Simulation summary

According to PBE, Pt4GeSi3 [Pm, #6] (+0.8% uniaxial strain along [010]) has a longest Pt–X distance (X = first-shell neighbor) of 3.036 Å and an avg. transverse strain εT of -0.300 %.
At the PBEsol level, Fe2CoPtNi4 [Pmm2] shows a longest Pt–X distance (X = first-shell neighbor) of 2.569 Å.
According to PBE, MnPdPtNi [Pmmm, #47] (at 4 GPa) has a longest Pt–X distance (X = first-shell neighbor) of 2.718 Å and a volume change of -2.136 %.
According to PBE, Pt3Cd3Sn2 [Pmm2] (+2% biaxial strain in the (001) plane) has a longest Pt–X distance (X = first-shell neighbor) of 3.100 Å.